Simulation summary

formula & space group & case & functional & remark & result \\
\hline
Mo2WNbSe8 & No. 44 & neutral molybdenum-on-selenium antisite (MoSe) (site 4 of 4), relative to the pure elements, supercell of 24 atoms & PET-MAD-S 1.6 (machine-learned potential) & doubtful: it includes the strain energy of another functional's geometry & formation enthalpy 4.1 eV \\
Pt3TiSi3Ge & No. 6 & neutral silicon vacancy (VSi) (next to 5 Pt, 2 Si and 1 Ti), relative to the pure elements, supercell of 32 atoms & HSE06 & doubtful: it includes the strain energy of another functional's geometry & formation enthalpy 0.6 eV \\
Zr4InSiC2 & P-6m2 & - & r2SCAN & - & density of states N(E) averaged over approximately E_F ± 0.4 eV 0.343 states/eV per atom \\
Nb3B4 & No. 12 & cadmium dopant on a niobium site (CdNb) (7-fold site), on 1 of 15 sublattice sites & PBEsol+DMFT & - & largest screened d-shell local moment in the paramagnetic phase 0.069 Bohr magnetons; largest instantaneous d-shell moment m_inst 1.688 Bohr magnetons \\
Mn3RuS6 & No. 148 & nickel dopant on a manganese site (NiMn) (site 1 of 2), on 1 of 9 sublattice sites & r2SCAN & not the ground state & lattice parameter a 6.002 Å; cell parameter along the c axis 16.35 Å; doped-site bond distance d_avg, averaged over the 6 nearest neighbours 2.394 Å; ΔV_atom/V_atom -1.272 % \\
potassium tetrachloroferrate(III) (KFeCl4) & No. 14 & (001) facet, film thickness 4.9 Å & HSEsol & - & calculated band-gap energy 3.8 eV \\
Ga4N3As & No. 6 & silicon dopant on an arsenic site (SiAs), on 1 of 4 sublattice sites & HSE06 & - & calculated largest gap near E_F 0.759 eV; calculated occupied-unoccupied gap 0.000 eV \\
BaSrSn4O6 & Amm2 & - & MACE-MPA-0 (machine-learned potential) & - & G_VRH 20.69 GPa; Young's modulus (Voigt–Reuss–Hill average) 51.83 GPa; maximum zone-centre vibrational frequency of the computational cell 551.2 cm^-1; Poisson's ratio (Voigt–Reuss–Hill average) 0.252; longitudinal wave speed c_L in a polycrystal 3.417 km/s; polycrystalline shear wave velocity 1.967 km/s \\
MoNbTa2S8 & No. 25 & neutral sulfur vacancy (VS) (next to 2 Nb and 1 Ta), periodic cell with 24 atoms & SCAN+rVV10 & - & density of states N(E) averaged over approximately E_F ± 0.4 eV 0.387 states/eV per atom \\
CuLaO3 & No. 57 & (100) facet, film thickness 8.0 Å & HSE06 & - & specific surface energy 0.8 J/m² \\
Fe6BGe2 & No. 189 & neutral germanium vacancy (VGe), relative to the pure elements, supercell of 27 atoms & vdW-DF-cx & doubtful: it includes the strain energy of another functional's geometry & formation enthalpy 2.2 eV \\
TiZr2CN2 & No. 156 & tantalum dopant on a zirconium site (TaZr) (next to 3 C and 3 N), on 1 of 8 sublattice sites & HSE06 & doubtful: it includes the strain energy of another functional's geometry & substitutional energy 1.1 eV \\